Formula & Symmetry & Method & Result \\
\hline
Sr2YAlCr2O7 & Ima2 & r²SCAN+U shifted to the HSE06 gap & refractive index in the long-wavelength limit 2.04; electronic dielectric constant 4.16; 589 nm refractive index 2.13; Δn(λ → ∞) 0.108; birefringence (λ = 589 nm) 0.182; V-number 14 \\
Tl2Cd2TeO6 & C2/m & DFT-r2SCAN & ∂E$_g$/∂p -26.7 meV/GPa; computed slope of E$_g$ versus the natural logarithm of volume 1.90 eV; modulus of hydrostatic compression 71.1 GPa \\